Ag2BeSiO4 [No. 7] by r2SCAN meta-GGA -> bulk modulus 138 GPa
KNa4Ca4(AsO4)4F [No. 87] by r2SCAN meta-GGA -> calculated band gap 4.5 eV